| crystal | case | method | remark | higher of the two faces' vacuum levels minus the valence band edge energy [eV] | lower of the two faces' vacuum levels minus the valence band edge energy [eV] | E_vac − E_CBM at the surface with the higher vacuum level [eV] | depth of the conduction band minimum below the lower of the two surface vacuum levels [eV] | theoretical band gap (counting any surface states) [eV] |
|---|---|---|---|---|---|---|---|---|
| nonpolar o-phase (Pbcn) Hf0.5Zr0.5O2 (101) film with 8 layers of metal ions and vacuum on both sides | indices defined for lattice constants 4.9, 5.7, 5.2 Å, hafnium and zirconium occupying alternate planes, double-sided adsorption with 2 H2O per side in a 41 Å² cell | r2SCAN+rVV10 | not checked against measurements; it may have no barrier to the lower form; sensitive to the arrangement of H; only metastable; the k-mesh can miss a band edge | 6.99 | 6.87 | 1.93 | 1.80 | 5.06 |